First-principles data

zinc-blende gallium(III) antimonide (F-43m, cubic), uniaxial strain ∥ [110]: +3%, transverse dimensions constant by B3LYP => theoretical electronic band gap 0.49 eV; vs expt.: unstrained GaSb (zincblende, F-43m): band gap 0.75 eV (300 K, direct)
RbO3Br (R3m, rhombohedral) by HSE06 => theoretical electronic band gap 5.20 eV
Ge2Si (C2/m, monoclinic) by HSE06@PBE => theoretical electronic band gap 0.88 eV
Ir8GeSi7 (R3) by PBEsol => theoretical electronic band gap 0.00 eV